DFT results

* Ag2GeSTe2 [Cmc2_1], +1.6% [100] uniaxial strain: PBEsol R(589 nm) 30.45 %, n(589 nm) 2.939, k at 589 nm 1.178, n(193 nm) 1.550, k at 193 nm 1.969